Calculated properties

## BN (F-43m), C on N's site next to Mg on B's site, charge 0, C3v symmetry
DFT-r2SCAN results
interatomic distance d_C–B from the defect C, averaged over 3 adjacent B atoms: 1.545 angstrom
net spin magnetic moment: 0 μB

## hydrogenated amorphous silicon carbide (SiC:H) with 42% H (modelled as Si40C44H60), reaction Si-C + HBr → Si-Br + H-C of one molecule with one Si-C bond, at one 1.89 Å bond picked for a low product, with the attacked Si bonded to 4 C, and the leaving C to 1 H and 3 Si at angles of 84°, 113° and 116° to the bond
r2SCAN+rVV10 results
remark: not checked against measurements; the glass is a bond-switching model
initial-state energy (molecule next to the bond) referenced to the free gas and the bare glass: 0.28 eV

## amorphous Ga-Zn-O with Ga:Zn = 5:1, O atom (bonded to 2 Ga and 1 Zn; 3.94 Å from the defect) at interstitial H (charge +1; as a hydroxyl; nearest metals Ga at 2.5 Å, Ga at 2.5 Å, Ga at 2.8 Å, Zn at 3.1 Å and Zn at 3.3 Å)
DFT-r2SCAN results
remark: not checked against measurements; a learned potential made the glass; without the cell's charged background, about 0.2 eV higher per unit of positive charge; with the core hole its sign may differ
ΔEB(O 1s, initial state) with respect to the pristine-film O average: -0.02 eV
initial-state O 1s core-level binding energy shift relative to the same atom in the defect-free structure: 0.14 eV

## reaction of H₃O⁺(aq) with the TiO₂ model cluster Ti(OH)F₂-OTi(OH)₃ that hydrolyzes the Ti–O bond, microsolvated by 3 additional H2O, c(etchant) = 1 mol/L, bond hydrolysis
r2SCAN-D4/SMD//B3LYP-D4 results
remark: this method missed its lab check; the change with temperature is unreliable; the metal has fewer neighbors than in many solids, so may react far more easily than its film; the metal may hold too few waters; ωB97M-V's barriers on metals are below measured ones; forms with a further bridge, which can be much lower, were left out
log10 k (Eyring, per bond, k in s⁻¹, 80 °C, 1 M etchant): 5.8
log10 k (Eyring, per bond, k in s⁻¹, 160 °C, 1 M etchant): 7.2

## bulk CdTe (F-43m) in which 6.25% of the tellurium sites are occupied by iodine (impurity density 9.0×10²⁰ cm⁻³), non-SOC calculation, ordered array of charge-neutral dopants, undoped r2SCAN+rVV10 cell parameters
LAK on r2SCAN geometries results
remark: the same calculation in HSE06 missed its lab check
optical band gap widening of the undoped host with the same number of electrons in the rigid-band model: 1.209 eV
m*_opt (undoped host, rigid bands, same electron concentration): 0.363 m_e
unscreened plasma frequency ħω_p (rigid-band model of the undoped host, same electron density): 1.85 eV

## clean InP(110), reaction SiH4(g) → SiH3* + H* (dissociative adsorption; SiH3 goes to the P atom and H to the In atom) at two top atoms that face each other across a trough (bare In and bare P), 1.47 nm² cell
r2SCAN+rVV10 results
remark: its k-points omit Γ, so the gap may be too wide
calculated gap between the highest occupied and lowest unoccupied levels of the unreacted thin slab (surface states included): 1.96 eV
calculated electronic gap of the thin slab model with its surface states in the TS structure: 1.94 eV
calculated thin-slab Eg including surface states in the adsorbed-product state: 1.89 eV

## thermal ALD of Ru on Ru(101̄1) using Ru(Me-amd)2(CO)₂ and Al(CH₃)₃, doses: 10 Pa for 2 s then 100 Pa for 10 s, with 5 s purges, Me-amd: N,N'-dimethylacetamidinate
a mean-field microkinetic model on rev-vdW-DF2 (worse than guessing on published processes) results
remark: this model missed its lab check; the precursor already loosens a ligand as it lands; the model has no sink for the precursor's carbon, so any that stays limits growth; no growth of Ru, with solid C favoured; that may be false, as this functional puts deposition too far uphill
net Ru loading per cycle at T = 100 °C: 0.00 atoms/nm²
net Ru loading per cycle at T = 200 °C: 0.00 atoms/nm²
net Ru loading per cycle at T = 300 °C: 0.00 atoms/nm²
net Ru loading per cycle at T = 400 °C: 0.00 atoms/nm²

## Si(001)-(2×1) with all other surface sites capped by H, reaction SnH2* → Sn* + H2(g) (elimination from an adsorbed fragment; the group's H leaves with one of its own H atoms) bridging the two atoms of one dimer (Si and Si), in-plane supercell area 2.36 nm²
r2SCAN+rVV10 results
ΔZPE of reaction (to separated products): -0.08 eV

## Al₃Sc (scandium trialuminide) (Pm3̄m, no. 221), randomly distributed Mg_Al substitutional defects, defect-to-lattice-site ratio 5.8:100, corresponding to 8% of the aluminum positions
r2SCAN on PBEsol geometries results
g(EF), electronic density of states per atom at the Fermi level: 0.30 states/(eV atom)

## zincite (zinc(II) oxide), Cr_Zn defect, charge state +2, 2 unpaired electrons, free-carrier scattering neglected, defect concentration 1 × 10²⁰ cm⁻³
r2SCAN + T-matrix and Boltzmann transport results
remark: this method missed its lab check on dopants that give free carriers; leaves out scattering by the defect's spin or reorientation
⟨τph-def⁻¹⟩ at 1.5 THz (mass difference only): 0.039 ns⁻¹
⟨τph-def⁻¹⟩ at 2 THz (mass difference only): 0.14 ns⁻¹
⟨τph-def⁻¹⟩ at 3 THz (mass difference only): 1.8 ns⁻¹
⟨τph-def⁻¹⟩ at 4 THz (mass difference only): 3.7 ns⁻¹

## amorphous Ga-Zn-O with Ga:Zn = 1:2, Zn atom (bonded to 4 O; 3.93 Å from the defect) at an O vacancy (charge +2; the missing O was bonded to 1 Ga and 3 Zn; nearest metals Ga at 1.8 Å, Zn at 2.2 Å, Zn at 2.3 Å, Zn at 2.3 Å and Zn at 3.1 Å)
HSE06 on r2SCAN geometries results
remark: such values missed their lab check; a learned potential made the glass
electric quadrupole interaction constant C_Q(⁶⁷Zn): 15.9 MHz

## gaseous Ti(MeCp)F3, name: trifluoro(methylcyclopentadienyl)titanium
binary-encounter-Bethe (BEB) theory on G0W0 levels//ωB97X-D3(BJ) results
remark: not checked against measurements
total EI cross section (10 eV): 0.0518 Å²
total EI cross section (12 eV): 0.532 Å²
total EI cross section (15 eV): 1.61 Å²
total EI cross section (20 eV): 5.62 Å²
total EI cross section (30 eV): 12.0 Å²
total EI cross section (50 eV): 18.0 Å²

## SiO2 on Si0.75Ge0.25(001) strained to Si, Si dangling bond (backed by two Si and one Ge, a model of the Pb1 centre) with added O near the interface, 1.0 Å into the Si0.75Ge0.25 from interface 1
TASK results
remark: one site in one model; shallow levels aren't counted; a lower structure may be missing; the passivant also bonds to other atoms; its rebonding leaves an atom further out short of a bond; its depth differs with its charge
stable charge state at the VBM of Si₀.₇₅Ge₀.₂₅: 0.00 e
stable charge q at the Si₀.₇₅Ge₀.₂₅ conduction-band edge Fermi level position: -1 e

## baddeleyite-type hafnium dioxide, C_O-Ta_Hf pair, charge -1, on the O site with 4 Hf at 2.14 to 2.25 Å, atom: C with 1 Ta at 1.96 Å and 3 Hf at 2.17 to 2.22 Å, part of the defect
r2SCAN ΔSCF results
remark: such values missed their lab check
C 1s core-level binding energy shift relative to interstitial C in charge state +4: -11.65 eV
initial-state C 1s binding-energy shift with respect to the C interstitial with charge +4: -10.15 eV
C 1s XPS shift due to final-state effects (referenced to interstitial carbon in the +4 charge state): -1.50 eV

## amorphous 2:1:2 indium-gallium-zinc oxide, O atom (bonded to 2 In, 1 Ga and 1 Zn; 3.99 Å from the defect) at interstitial H (charge +1; as a hydroxyl; nearest metals Zn at 2.5 Å, In at 2.6 Å, In at 2.7 Å, Zn at 2.9 Å and In at 3.1 Å)
HSE06 on r2SCAN geometries results
remark: such values missed their lab check; a learned potential made the glass
¹⁷O NMR quadrupolar coupling parameter C_Q: -1.70 MHz

## gaseous VCl3(NiPr2)⁻, anion of: trichloro(diisopropylamido)vanadium
ωB97M-V//ωB97X-D3(BJ) results
spin multiplicity of the ground state: 3

## S on Si's site with added H near the interface of pseudomorphic Si0.75Ge0.25 on Si(001), 3.4 Å into the Si from interface 1
DFT-r2SCAN results
remark: one site in one model; this method missed its lab check
Si–H separation at charge state +1: 1.467 angstrom
harmonic-approximation Si-H stretch wavenumber ν̃ at q = +1: 2285 cm^-1
anharmonic Si-H stretch wavenumber, charge state +1: 2201 cm^-1
harmonic Si–deuterium stretch wavenumber, q = +1: 1644 cm^-1
anharmonic Si-D stretch wavenumber at charge state +1: 1601 cm^-1

## the aqueous cleavage of the Si-O bond of Si(OH)3-OGe(OH)3 (a cluster model of SiGe's oxide) by F⁻ with NH4⁺, 3 further explicit waters, etchant at 1 mol/L, its parts already together, associative path
ωB97M-V/C-PCM//B3LYP-D4 results
remark: this method missed its lab check
Gibbs energy of activation at 25 °C taken as the largest increase from the reactants or any preceding minimum: 48.4 kJ/mol
per-bond log10 TST rate (rate in s⁻¹) for 1 M preassociated etchant at T = 25 °C: 4.3

## AlMe2(OiPr) adsorbed on α-cristobalite SiO2(101) with 4.9 F per nm², molecular adsorbate, areal density 0.61 nm⁻²
ωB97M-V//r2SCAN+rVV10 results
remark: not checked against measurements; counts from the monomer, though the vapour can be largely dimers
binding energy to the surface (negative if bound): -1.39 eV

## zinc blende boron monophosphide (F4̄3m, no. 216), La_B defect, net charge +1 e, 1 unpaired e⁻, La relaxed away from the ideal site, free-carrier scattering not included
r2SCAN + T-matrix and Boltzmann transport results
remark: this method missed its lab check on dopants that give free carriers; leaves out scattering by the defect's spin or reorientation; rough, as its electronic state depends on the k-points; rough, as an atom is too loosely held to be harmonic
phonon thermal conductivity at 300 K and a defect density of 1 × 10¹⁷ cm⁻³: 467 W m⁻¹ K⁻¹
lattice thermal conductivity at 300 K for a defect concentration of 1 × 10¹⁸ cm⁻³: 431 W m⁻¹ K⁻¹
phononic thermal conductivity at 300 K with 1 × 10¹⁹ defects per cubic centimetre: 287 W m⁻¹ K⁻¹
lattice thermal conductivity at 300 K for a defect concentration of 1 × 10²⁰ cm⁻³: 94.5 W m⁻¹ K⁻¹

## argutite (germanium oxide), Tc_Ge defect, charge +1, spin 1, about C2h symmetry, nucleus: O with 1 Tc at 1.91 Å and 2 Ge at 1.91 to 1.95 Å, 1.91 Å from the atom with the most spin, mean of 2 alike
r2SCAN on HSE06 geometries results
remark: the ground state is unsure
eQV_zz/h at the ¹⁷O nucleus: 4.14 MHz
net spin within the atom's Voronoi cell: 0.055 electrons

## reaction Ti(CH3)2Cp2(g) + SiH3N(CH3)2(g) → TiSi(s) + 16/7 CpH(g) + HN(CH3)2(g) + H2(g) + 4/7 CH4(g)
r2SCAN+rVV10//rev-vdW-DF2 results
remark: this method missed its lab check, putting depositions too far uphill
electronic energy of reaction: 1.14 eV
free energy change of the reaction at 200 °C, 1 bar of each gas: -0.74 eV
free energy change of the reaction at 300 °C, 1 bar of each gas: -1.12 eV
free energy change of the reaction at 400 °C, 1 bar of each gas: -1.48 eV

## AlN(10-10), with one NH2 on each top Al and one H on each top N, reaction N-H* + Si2Cl6 → N-Si(SiCl3)Cl2* + HCl (first ligand exchange; SiCl3 = trichlorosilyl), 0.93 nm² cell
RPBE//r2SCAN+rVV10 results
remark: r2SCAN+rVV10 missed its lab check on barriers; the saddle may be that of another motion
activation barrier, largest rise from a minimum to a saddle: 0.34 eV
relative energy of the TS (separated reactants = 0): 0.95 eV
reverse barrier, largest rise from a minimum to a saddle: 1.02 eV
overall energy barrier including desorption (largest rise from any state to a subsequent one): 0.95 eV

## gas-phase dissociative ionization e⁻ + SiPhF3 → SiF3 + Ph⁺ + 2 e⁻
CCSD(T)//ωB97X-D3(BJ) results
remark: not checked against measurements
0 K thermochemical limit for the reaction: 12.97 eV